DFT results

formula	case	method	remark	result
β-Si3N4(0001) with 6.0 NH2 and 6.0 NH per nm²	etch step (*N)2GeF2 + HF(g) + H2O(g) → (*N)GeF3···*NH + H2O(g) (HF adding across the Ge-N back bond, with H2O as the proton's relay; once the site has reacted with 1 HF; Ge in place of the reacting Si atom; the site also has a dative bond to *NH2), 1.50 nm² cell	rev-vdW-DF2//r2SCAN+rVV10	not checked against measurements; a lower adsorbed state, with the proton already passed, may exist	E(slab with both reactants co-adsorbed) − E(slab) − ΣE(isolated molecules) -1.23 eV
hydrogen-terminated germanium (110) with one Ge-H bond per top-layer atom	etch step (*Ge)(*GeH)2GeH + H2O(g) + NH3(g) → (*Ge)(*GeH)2Ge(OH) + H2(g) + NH3(g) (H2O replacing H, with NH3 as the proton's relay), 1.36 nm² cell	RPBE//r2SCAN+rVV10	not checked against measurements	E(slab with both reactants co-adsorbed) − E(slab) − ΣE(isolated molecules) -0.16 eV; ΔE (separated reactants → separated products) 0.10 eV; reaction energy before product desorption (relative to isolated reactants) 0.09 eV; E(both gaseous products desorbed) − E(both adsorbed) 0.01 eV
silicon (100) surface in the 2×1 reconstruction with one hydrogen atom at each end of every dimer	etch step (*Si)2(*SiH)Si(OH) + H2O(g) + NH3(g) → (*Si)(*SiH)Si(OH)2 + *SiH + NH3(g) (H2O breaking the Si-Si back bond, with NH3 as the proton's relay), 1.18 nm² cell	r2SCAN+rVV10	not checked against measurements	E(slab with both reactants co-adsorbed) − E(slab) − ΣE(isolated molecules) -1.10 eV; ΔE (separated reactants → separated products) -0.43 eV; reaction energy before product desorption (relative to isolated reactants) -0.99 eV; desorption energy of the gas-phase product 0.56 eV
α-cristobalite SiO2(101) with 4.9 single silanols per nm²	reaction O-Si(nPr)Cl2* + H2O + H2O → O-Si(nPr)Cl(OH)* + HCl + H2O (co-reactant's ligand exchange; following O-H* + Si(nPr)Cl3 → O-Si(nPr)Cl2* + HCl; the grafted Si is bonded to one O of the surface), 1.63 nm² cell	r2SCAN+rVV10	not checked against measurements	coadsorption energy Eco-ads of both molecules before they react, negative if bound -1.27 eV; ΔE_rxn from the separated reactants to the separated products -0.25 eV; reaction energy for the lowest-energy site found, between separated reactants and separated products -0.37 eV; energy of the adsorbed products relative to the separated reactants, before desorption -1.12 eV; E(both gaseous products desorbed) − E(both adsorbed) 0.88 eV
(2×1) Si0.5Ge0.5(100) with one hydrogen atom chemisorbed on each atom of the surface dimers	etch step (*GeH)(*Si)2SiF + HF(g) + H2O(g) → (*GeH)(*Si)SiF2 + *SiH + H2O(g) (HF breaking the Si-Si back bond, with H2O as the proton's relay), at the Si that starts bonded to F at 1.62, Si at 2.35, Si at 2.36 and Ge at 2.46 Å, whose 2.36 Å bond breaks, 1.22 nm² cell	HSE06-D3(BJ)//r2SCAN+rVV10 with a ωB97M-V cluster correction	not checked against measurements; one random arrangement of the alloy	E(slab with both reactants co-adsorbed) − E(slab) − ΣE(isolated molecules) -0.82 eV; ΔE (separated reactants → separated products) -0.98 eV; reaction energy before product desorption (relative to isolated reactants) -1.31 eV; desorption energy of the gas-phase product 0.32 eV
fluorinated anatase TiO2(101), with 5.2 terminal F and 5.2 bridging F per nm²	etch step *TiF2 + *O + HF(g) + HF(g) → *TiF2-F + *O-H + HF(g) (HF splitting its H-F bond over TiF2 and O, with a second HF as the proton's relay), 1.16 nm² cell	HSE06-D3(BJ)//r2SCAN+rVV10	not checked against measurements	E(slab with both reactants co-adsorbed) − E(slab) − ΣE(isolated molecules) -0.58 eV; ΔE (separated reactants → separated products) 0.70 eV; reaction energy before product desorption (relative to isolated reactants) 0.42 eV; desorption energy of the gas-phase product 0.28 eV
OH- and H-covered (10-10) face of GaN (one OH on each topmost gallium, one H on each topmost nitrogen)	etch step *Ga + *NH + HCl(g) + H2O(g) → *Ga-Cl + *NH-H + H2O(g) (HCl splitting its H-Cl bond over Ga and NH, with H2O as the proton's relay), 0.99 nm² cell	rev-vdW-DF2//r2SCAN+rVV10	not checked against measurements	E(slab with both reactants co-adsorbed) − E(slab) − ΣE(isolated molecules) -0.95 eV; ΔE (separated reactants → separated products) 0.96 eV; reaction energy before product desorption (relative to isolated reactants) 0.49 eV; desorption energy of the gas-phase product 0.47 eV
amorphous HfO2 with 6.7 F per nm²	etch step *HfF4 + *O + HF(g) + HF(g) → *HfF4-F + *O-H + HF(g) (HF splitting its H-F bond over HfF4 and O, with a second HF as the proton's relay), at a site where one Hf atom starts bonded to O at 1.96, O at 2.03, O at 2.03, F at 2.16, F at 2.18, F at 2.25, F at 2.43 Å, 1.19 nm² cell	HSE06-D3(BJ)//r2SCAN+rVV10	not checked against measurements; one patch of a glass that a learned potential made; one site of one small amorphous model; the surface is metastable, as it has a lower form	initial-state coadsorption energy E_coads for both molecules (negative values indicate binding) -1.55 eV
AlN(10-10) with all outermost Al and N atoms singly capped by F and H respectively	etch step *Al + *NH + HCl(g) + H2O(g) → *Al-Cl + *NH-H + H2O(g) (HCl splitting its H-Cl bond over Al and NH, with H2O as the proton's relay), 0.93 nm² cell	r2SCAN+rVV10	not checked against measurements	E(slab with both reactants co-adsorbed) − E(slab) − ΣE(isolated molecules) -1.14 eV; ΔE (separated reactants → separated products) 1.57 eV; reaction energy before product desorption (relative to isolated reactants) 0.90 eV
alpha-Al2O3 (0001) after chlorination, with 5.1 singly coordinated Cl and 5.1 bridging OH per nm²	etch step *AlCl + *O + HF(g) + HF(g) → *AlCl-F + *O-H + HF(g) (HF splitting its H-F bond over AlCl and O, with a second HF as the proton's relay), 1.37 nm² cell	HSE06-D3(BJ)//r2SCAN+rVV10	not checked against measurements	E(slab with both reactants co-adsorbed) − E(slab) − ΣE(isolated molecules) -0.77 eV; ΔE (separated reactants → separated products) -0.44 eV; net energy change from separated reactants to separated products at the best site located -0.57 eV; reaction energy before product desorption (relative to isolated reactants) -0.90 eV; desorption energy of the gas-phase product 0.45 eV